First-principles data

Within rev-vdW-DF2, B2 ZnRh is found to have a maximum phonon frequency without LO-TO splitting of 247 cm⁻¹, a zero-point vibrational energy (ZPVE) of 0.030 eV per atom and a molar vibrational entropy at 298 K (per mole of formula units) of 67.0 J/(mol K).
FeSi-type AlPt was studied in rev-vdW-DF2, where its maximum phonon frequency without LO-TO splitting equals 361 cm⁻¹, its zero-point vibrational energy (ZPVE) equals 0.036 eV per atom and its molar vibrational entropy at 298 K (per mole of formula units) equals 63.8 J/(mol K).
Within rev-vdW-DF2, PdF4 in Fdd2, no. 43 is found to have a maximum phonon frequency without LO-TO splitting of 637 cm⁻¹, a zero-point vibrational energy (ZPVE) of 0.057 eV per atom and a molar vibrational entropy at 298 K (per mole of formula units) of 117.4 J/(mol K).
Nb2B3 in Cmcm was studied in rev-vdW-DF2, where its maximum phonon frequency without LO-TO splitting equals 762 cm⁻¹, its zero-point vibrational energy (ZPVE) equals 0.081 eV per atom and its molar vibrational entropy at 298 K (per mole of formula units) equals 70.9 J/(mol K).